Within ωB97X-D3(BJ), the reactant complex (RC) for the ligand-exchange reaction CoCl2 + Zn(C2H5)2 → Co(C2H5)Cl + Zn(C2H5)Cl in the gas phase (quartet PES) is found to have a Co-Cl distance (bond that the reaction breaks) of 2.17 Å, a Co-Cl Mayer bond order (bond that the reaction breaks) of 0.88, a Zn-C distance (bond that the reaction breaks) of 1.98 Å, a Zn-C Mayer bond order (bond that the reaction breaks) of 0.91, a Co-C distance (bond that the reaction forms) of 3.56 Å and a Co-C Mayer bond order (bond that the reaction forms) of 0.00.